Relaxed structures from a DFT study of Ga on Ge's site next to Si on Ge's site in GeO2 (P42/mnm)

They can include metastable forms, forms that only their symmetry keeps from distorting, and reference structures, such as a clean host or a free molecule. Many lattices were held, and may come from another functional. Learned potentials proposed many of the starting structures, and made any amorphous part.

A supercell with the defect (1 Ga, 46 Ge, 96 O and 1 Si atoms, net moment 1 μB), relaxed in HSE06:
144
Lattice="0 8.8233 8.6103 8.8233 0 -8.6103 0 8.8233 -8.6103" pbc="T T T"
O 7.471 7.47 -14.354
Ge 8.819 8.813 -14.354
O 7.981 9.691 -12.926
Ge 6.64 11.042 -12.922
O 7.456 7.496 -11.498
Ge 4.404 8.831 -11.484
Ge 8.819 8.824 -11.484
O 5.769 10.179 -11.488
O 7.475 11.889 -11.481
O 7.936 5.299 -10.122
Ge 6.628 6.607 -10.059
O 5.272 7.963 -10.055
O 7.969 14.089 -10.052
O 3.555 9.68 -10.036
O 7.967 9.676 -10.046
Ge 6.615 11.025 -10.047
O 5.261 12.374 -10.04
O 7.458 3.031 -8.597
Ge 4.419 4.413 -8.611
Ga 8.755 4.48 -8.626
O 5.786 5.748 -8.604
O 7.487 7.449 -8.604
O 3.067 7.468 -8.61
Ge 4.436 8.799 -8.623
Ge 8.822 8.816 -8.611
O 5.767 10.168 -8.61
O 7.47 11.882 -8.614
Ge 8.822 13.236 -8.614
O 7.97 0.851 -7.169
Ge 6.62 2.218 -7.182
O 5.268 3.563 -7.168
O 3.558 5.264 -7.178
Ge 2.21 6.612 -7.175
Ge 6.642 6.593 -7.157
O 0.86 7.971 -7.178
O 5.278 7.957 -7.177
O 3.588 9.646 -7.177
O 7.971 9.677 -7.178
Ge 2.294 10.94 -7.167
Ge 6.623 11.025 -7.175
O 5.264 12.375 -7.178
O 7.969 14.089 -7.179
Ge 6.618 15.44 -7.177
O 7.975 5.26 -7.029
O 7.544 3.109 -5.752
O 1.361 10.169 -5.75
O 3.065 11.874 -5.751
O 5.788 1.377 -5.743
O 3.061 3.061 -5.742
Ge 4.41 4.415 -5.739
Si 8.761 4.474 -5.68
O 1.355 5.766 -5.742
O 5.739 5.78 -5.726
O 3.066 7.467 -5.738
O 7.454 7.496 -5.726
Ge 4.435 8.8 -5.729
Ge 8.82 8.825 -5.739
O 5.767 10.169 -5.738
O 7.469 11.88 -5.742
Ge 4.422 13.239 -5.743
O 5.765 14.587 -5.744
O 0.812 12.423 -4.359
O 5.285 3.563 -4.313
O 3.557 5.259 -4.301
O 7.974 5.261 -4.34
Ge 2.207 6.616 -4.3
Ge 6.613 6.622 -4.304
O 0.855 7.974 -4.308
O 5.266 7.969 -4.291
O 3.554 9.681 -4.313
O 7.976 9.678 -4.301
Ge 6.618 11.027 -4.3
Ge 2.184 11.05 -4.313
O 5.261 12.38 -4.309
O 3.543 14.077 -4.316
O 7.97 14.088 -4.314
Ge 2.193 15.418 -4.312
Ge 6.619 15.439 -4.308
O 5.26 16.799 -4.316
O 3.076 3.049 -2.877
Ge 0.003 4.408 -2.865
Ge 4.415 4.405 -2.871
O 1.359 5.77 -2.872
O 5.772 5.756 -2.871
O 3.062 7.474 -2.868
O 7.479 7.463 -2.871
Ge 4.401 8.833 -2.869
O 1.338 10.194 -2.881
O 5.761 10.173 -2.868
O 3.041 11.897 -2.881
O 7.464 11.876 -2.872
Ge 0.002 13.233 -2.876
Ge 4.411 13.239 -2.874
O 1.346 14.583 -2.871
O 5.739 14.602 -2.888
O 3.056 16.289 -2.878
O 0.861 3.55 -1.471
Ge 2.173 2.238 -1.44
O 3.564 5.26 -1.435
Ge 2.209 6.615 -1.428
Ge 6.614 6.62 -1.437
O 0.855 7.975 -1.439
O 5.264 7.97 -1.439
O 3.55 9.684 -1.439
O 7.975 9.671 -1.435
Ge 2.204 11.031 -1.437
Ge 6.62 11.026 -1.428
O 0.853 12.382 -1.439
O 5.26 12.38 -1.44
O 3.559 14.091 -1.436
Ge 2.21 15.443 -1.436
O 0.861 16.797 -1.43
O 1.339 1.379 0.026
O 3.032 3.073 0.027
Ge 4.411 4.417 0.003
O 1.381 5.776 0.013
O 5.763 5.764 0
O 3.071 7.485 0.002
O 7.47 7.471 0
Ge 4.411 8.824 0
Ge 8.818 8.823 0.003
O 1.352 10.174 -0.001
O 5.75 10.164 0.002
O 3.061 11.883 -0.001
O 1.353 14.588 -0.003
O 3.56 5.266 1.442
Ge 2.193 6.615 1.428
O 0.849 7.967 1.442
O 5.265 7.97 1.443
O 3.559 9.676 1.444
Ge 2.205 11.03 1.434
O 0.852 12.382 1.431
O 0.845 3.565 1.614
O 1.303 5.691 2.859
O 3.035 7.447 2.868
Ge 4.411 8.824 2.869
O 1.351 10.174 2.868
Ge -0.001 13.236 2.869
O 0.849 7.95 4.298
O 3.558 9.677 4.295
Ge 2.203 11.032 4.302
O 0.854 12.38 4.297
Ge 0.007 8.82 5.74
O 1.363 10.159 5.733
